Simulation summary

Ba3Ga2O6 in I4/mmm by HSE06 => lowest optical phonon at the zone centre (negative if imaginary) 66.06 cm⁻¹
Ba5Sb2OS in P4/mmm by MACE-MPA-0 (machine-learned potential) => lowest optical phonon at the zone centre (negative if imaginary) -98.03 cm⁻¹
cubic CrMn2Pd in Fm-3m, cubic by GGA-PBEsol (remark: doubtful) => lowest optical phonon at the zone centre (negative if imaginary) 183.0 cm⁻¹
tetragonal Ti4CuZn in P4/mmm, tetragonal by r²SCAN => lowest optical phonon at the zone centre (negative if imaginary) 116.5 cm⁻¹
tetragonal SrHfPtAs2 in I-4m2, tetragonal by GGA-PBEsol => lowest optical phonon at the zone centre (negative if imaginary) 44.00 cm⁻¹
cubic CSe2 in Pa-3, cubic by HSE06+D3 => lowest optical phonon at the zone centre (negative if imaginary) 15.98 cm⁻¹
cubic Cs2LiAlCl6 in Fm-3m, cubic, at a pressure of 1 GPa by GGA-PBEsol => lowest optical phonon at the zone centre (negative if imaginary) 62.40 cm⁻¹, mean electronic relative permittivity 3.210, long-wavelength refractive index (mean over directions) 1.792, birefringence (extraordinary less ordinary index) 0.000
orthorhombic InGaP2 in Cmmm, orthorhombic by GGA-PBEsol => lowest optical phonon at the zone centre (negative if imaginary) 23.04 cm⁻¹
tetragonal Zr4TiZn in P4/mmm, tetragonal by r²SCAN => lowest optical phonon at the zone centre (negative if imaginary) 71.26 cm⁻¹
tetragonal MgGa2SiP4 in I-42m, tetragonal by GGA-PBEsol => lowest optical phonon at the zone centre (negative if imaginary) 104.8 cm⁻¹, mean electronic relative permittivity 9.993, mean lattice thermal conductivity at 300 K 25.17 W/(m K), lattice thermal conductivity across the c axis at 300 K 25.96 W/(m K), lattice thermal conductivity along the c axis at 300 K 23.58 W/(m K), mean lattice thermal conductivity at 300 K with a single isotope of each element 25.68 W/(m K)
monoclinic PtSeBr2 in P21/m, monoclinic, same cell size and shape as PtTeBr2 by rVV10 => lowest optical phonon at the zone centre (negative if imaginary) 34.48 cm⁻¹
W5Mo4 in I4/mmm, -2% biaxial strain in the (100) plane by r²SCAN => lowest optical phonon at the zone centre (negative if imaginary) 124.7 cm⁻¹
cubic IrRh7 in Fm-3m, cubic by PET-MAD-S 1.6 (machine-learned potential) => lowest optical phonon at the zone centre (negative if imaginary) 113.3 cm⁻¹
monoclinic In3GaP3As in Pm, monoclinic, at a pressure of 6 GPa by r²SCAN => lowest optical phonon at the zone centre (negative if imaginary) 50.06 cm⁻¹
tetragonal In3Sn in I4/mmm, tetragonal by PET-OMat-S (machine-learned potential) => lowest optical phonon at the zone centre (negative if imaginary) 54.85 cm⁻¹
rhombohedral Zr2VAl3 in R-3m, rhombohedral, [0001] axis strained by +2.4%, remaining dimensions unchanged by GGA-PBEsol => lowest optical phonon at the zone centre (negative if imaginary) 128.3 cm⁻¹